compound, space group, case, method, remark, result
1T-platinum diselenide, No. 164, "neutral missing Pt atom (V(Pt)), under -1.5% of biaxial strain in the (0001) plane, 27-atom cell", GFN1-xTB (tight binding), -, average DOS within approximately ±0.4 eV of the Fermi level 0.438 states/eV per atom
iron(III) tantalate (FeTaO4), No. 14, "(0 0 1) surface plane, 10.2 Å film", DFT (PBEsol), not the ground state, theoretical band-gap energy 0.0 eV
In8Te3Se3S2, No. 156, -, PBE+D3(BJ), -, formation energy -0.4 eV/atom
MgZn2Se3, No. 156, "(11-20) surface plane, 4.1 Å film", hybrid DFT (HSE06), -, theoretical lowest direct bandgap 3.511 eV
Cr3Si-type Nb3Sb, -, -, DFT (r2SCAN), -, average DOS within approximately ±0.4 eV of the Fermi level 0.684 states/eV per atom; polycrystalline shear modulus in the Voigt-Reuss-Hill approximation 86.88 GPa; Young's modulus E in the Hill approximation 224.6 GPa; C11 330.4 GPa; C12 105.7 GPa; C44 73.08 GPa
ordered Cd0.5Zn0.5Se, No. 156, "(11-20) surface plane, 10.5 Å film", PET-OMAD-S (machine-learned potential), -, surface energy γ 0.3 J/m²
FeRu, No. 123, "(1 1 0) surface plane, 7.3 Å film", DFT (PBEsol), doubtful, surface energy γ 3.3 J/m²
ordered Mg0.5Cd0.5S, No. 160, "(11-20) surface plane, 4.1 Å film", DFT (LDA), doubtful: it includes the strain energy of another functional's geometry, surface energy γ 0.6 J/m²
PtPdTe4, No. 14, -, WC, doubtful: it includes the strain energy of another functional's geometry, formation energy -0.3 eV/atom
ordered Sn0.25Ge0.625Si0.125, No. 156, -, DFT (PBE), -, theoretical highest occupied to lowest unoccupied eigenvalue gap 0.000 eV
Hf2W2N5, No. 12, "(0 1 0) surface plane, 4.3 Å film", rev-vdW-DF2, -, average DOS within approximately ±0.2 eV of the Fermi level 0.372 states/eV per atom
ordered Sn0.5Ge0.5O2, No. 30, -, SevenNet-0 (machine-learned potential), -, atomic volume 11 A^3/atom